Calculated properties

GAM run on YCuAs₂ in I4/mmm, (100)-oriented surface, 5.8 Å slab (remark: doubtful: it includes the strain energy of another functional's geometry) finished: surface energy = 0.98 J/m2
PET-OMAD-S (machine-learned potential) run on AgIn in P21/m, (100) surface, 9.7 Å film finished: surface energy = 0.56 J/m2
r2SCAN run on rock salt AgCl in Fm3̄m, (001)-oriented surface, 13.6 Å slab finished: surface energy = 0.23 J/m2
HSE06 run on ZrV₄Ru₅ in P4/mmm, (110)-oriented surface, 6.3 Å slab (remark: doubtful: it includes the strain energy of another functional's geometry) finished: surface energy = 2.62 J/m2
PBEsol run on La₂Ni₂Ga in C2/c, (010)-oriented surface, 11.0 Å slab finished: surface energy = 1.23 J/m2
r2SCAN+SOC run on IrF₃ in R3̄c, (112̄0)-oriented surface, 7.4 Å slab (remark: doubtful: it includes the strain energy of another functional's geometry) finished: surface energy = 1.35 J/m2
r2SCAN run on BaCa6 in R-3, (10-10) surface, 14.2 Å film (remark: doubtful: it includes the strain energy of another functional's geometry) finished: surface energy = 0.48 J/m2
PBEsol run on Sc₂FeIn in P4/mmm, (110)-oriented surface, 4.5 Å slab finished: surface energy = 1.34 J/m2
r2SCAN+SOC run on CaMgAu2 in R-3m, (10-10) surface, 9.4 Å film (remark: doubtful: it includes the strain energy of another functional's geometry) finished: surface energy = 0.91 J/m2
SevenNet-l3i5 (machine-learned potential) run on Ti2Mo2N3 in I4/mmm, (100) surface, 6.3 Å film finished: surface energy = 1.46 J/m2
r2SCAN+rVV10 run on CrIr in P6̄m2, (112̄0)-oriented surface, 9.3 Å slab (remark: doubtful: the cells may be in different spin or electronic states, so their differences needn't come from the stated change) finished: surface energy = 3.58 J/m2
r2SCAN run on MgTi₂Nb in P4/mmm, (110)-oriented surface, 7.0 Å slab finished: surface energy = 1.80 J/m2